According to DFT-LDA, the point defect v_V^{×} (site 1 of 3) in TiV3In2C2 [P3m1] (32-atom simulation cell) has a near-Fermi-level density of states (DOS, window half-width ≈ 0.4 eV) of 0.601 states/eV per atom.
According to DFT (r2SCAN), the point defect Mn_Ir in NbIr [P4/mmm] (1 out of 16) has a near-Fermi-level density of states (DOS, window half-width ≈ 0.4 eV) of 0.746 states/eV per atom, a spin polarization P close to the Fermi level of -2.70 %, a net spin magnetic moment per cell of 3.222 μB and a max. atomic spin moment ms of 3.763 μB.
At the hybrid DFT (HSE06) level, a (10-10) slab of beta1-potassium hexafluorouranate(IV) (22.7 Å thick layer) shows a calculated energy band gap of 3.41 eV.
At the PET-MAD-S 1.6 (machine-learned potential) level, a neutral Ti vacancy (6-fold site) in Ti3C2As [P63/mmc] (48-atom cell, from the pure elements) shows an E_f of 7.35 eV.
According to DFT (PBEsol), TiZn6 [R-3m] has a C33 of 164.4 GPa, a C44 of 24.15 GPa, a νH of 0.307, a polycrystalline P-wave velocity of 4.658 km s⁻¹, a polycrystalline transverse sound velocity of 2.459 km s⁻¹ and a θD^el of 332.9 K.
According to SG4, W4Ir3RhNi16 [P-43m] has a near-Fermi-level density of states (DOS, window half-width ≈ 0.4 eV) of 1.056 states/eV per atom.
At the DFT (r2SCAN) level, GdNi3PdIn [R3m] shows an E_form of -0.42 eV/atom.
At the PBEsol+DMFT level, La2FeZnC [P4/mmm] shows a largest persistent d-electron local moment in the paramagnet of 0.653 μB and a maximum equal-time d-shell moment of 1.919 μB.
According to hybrid DFT (HSE06), the point defect Si_Ti in monoclinic barium orthotitanate (1 out of 4) has a calculated max. energy gap near EF of 5.770 eV and a calculated HOMO-LUMO energy gap ΔEHL of 5.770 eV.
According to hybrid DFT (HSE06), a (110) slab of Heusler Ni2CuSb (6.3 Å thick layer) has a calculated energy band gap of 0.00 eV.
At the DFT (PBEsol) level, Cu6Zn5Ge [P2/m] shows a θD^el of 334.6 K.
According to DFT (PBEsol), the point defect Se_Sn^{×} (next to 3 S and 3 Se) in SnGe2SSe2 [P3m1] (pure-element reservoirs, 36-atom supercell) has an E_f of 1.39 eV.